Crystal, System, Theory, Remark, Computed VBM–CBM gap (counting any defect levels) [eV]
wurtzite GaN with Li on 12.5% of the cation sites and Si on 25% of the cation sites, "stress-free, one quasi-random Ga30Si12Li6N48 cell", HSE06, this method missed its lab check, 2.70